First-principles data

We ran vdW-DF-C09 on B4N7Sc3 (Cm) (2 GPa) and found that its electron effective mass is 0.54 m_e.
We ran DFT (PBE) on YGe2TaO6 (Fm-3m) and found that its electron effective mass is 0.29 m_e.